DFT results

We ran PBEsol on As₂La₂Pt (No. 194) (ε_biax = -3% in the (0001) plane) and found that its volume is 24.0 Å³ per atom.
We ran mTASK on ordered Hf₀.₅Zr₀.₅S₁.₇₅Se₀.₂₅ (No. 156) (under uniaxial strain of +1% in the [0001] direction) and found that its mean electron effective mass is 0.71 electron masses.
When O₈Sr₂V₃ (No. 12) is calculated with MACE-MPA-0 (machine-learned potential) (remark: without LO-TO splitting), the highest zone-center phonon frequency is 665 cm⁻¹.
When Bi₃GaS₃Te₃ (No. 6) is calculated with rev-vdW-DF2, the volume is 29.5 Å³ per atom.